Simulation summary

Crystal  Symmetry  Functional  Result
rhombohedral Cu3S2  R32  HSE06  largest magnitude of the magnetisation integrated over one S-centred atomic sphere 0.19 μB; largest magnitude of the magnetisation integrated over one Cu-centred atomic sphere 0.18 μB
orthorhombic Ba2Sr2Fe4O11  Cmmm  r²SCAN+U  volume 12.8 A^3/atom
monoclinic La2WO6  P2/c  r²SCAN  per-atom electron population of the occupied La(5d) states 1.1; barycentre of the filled part of the La 5d band referenced to the valence band edge E_v -2.51 eV; per-atom electron population of the occupied La(4f) states 0.2; barycentre of the filled part of the La 4f band referenced to the valence band edge E_v -1.39 eV; per-atom electron population of the occupied W(5d) states 3.0; barycentre of the filled part of the W 5d band referenced to the valence band edge E_v -3.99 eV
monoclinic K3PdF6  P21/c  r²SCAN  average Bader charge of K 0.90 e; average Bader charge of Pd 1.60 e; average Bader charge of F -0.72 e
hexagonal Ti3Ni2Ga3  P-62m  r²SCAN  colour parameter L* 80; redness (a*) 2; b* value 2; chroma in the CIE L*a*b* colour space 3
trigonal NdHoGeCl2  P3m1  r²SCAN+rVV10  shortest Ho–Cl bond length 2.81 Å; shortest Ho–Ge bond length 2.86 Å; shortest Nd–Cl bond length 2.89 Å
tetragonal Ca4La2Bi3O2  I4/mmm  r²SCAN+rVV10  unscreened intraband plasma energy 2.17 eV; minimum unscreened plasma energy over polarizations 0.09 eV; lowest volume plasmon energy E_p 8.86 eV; interband threshold energy E_ib 0.56 eV; solar absorptance α_s (opaque) 70 %; fraction of daylight transmitted by a 10-nm-thick film 44 %
Rh7Sn3  C2/m  r²SCAN  E_f -0.31 eV atom⁻¹
rhombohedral Ta3W  R-3m  r²SCAN  stiffness matrix element C11 324 GPa; stiffness matrix element C12 186 GPa; stiffness matrix element C13 179 GPa; stiffness matrix element C33 321 GPa; stiffness matrix element C44 70.7 GPa; stiffness matrix element C14 0.9 GPa
tetragonal TaO2 (tantalum(IV) oxide)  I41/amd  r²SCAN  partial DOS of Ta 5d states at E_F per eV and Ta atom 0.50; partial DOS of O 2p states at E_F per eV and O atom 0.061
orthorhombic SrMgSi2  Pnma  r²SCAN  volume-specific absorption cross-section σ_abs/V of a small sphere in H₂O (400–700 nm) 10 μm²/μm³; volume-specific absorption cross-section σ_abs/V of a small sphere in H₂O (700–1350 nm) 5.4 μm²/μm³
orthorhombic Sc2SbSe  Pnma  r²SCAN  worst-axis resistivity scaling figure of merit ρ_0 × λ 66.3 ×10⁻¹⁶ Ω m²